DFT results

crystal & space group & functional & result \\
\hline
Ti$_{3}$TaMn$_{8}$ & P3m1, no. 156 & r2SCAN meta-GGA & field gradient Vzz (Ta) -6.75 ×10²¹ V/m²; field gradient's asymmetry (Ta) 0.21; quadrupole coupling size (Ta) 517 MHz; highest NQR line (Ta) 110 MHz \\
Cs$_{2}$CaZn$_{2}$O$_{4}$ & C2/m, no. 12 & HSE06 hybrid DFT & theoretical band gap 3.8 eV \\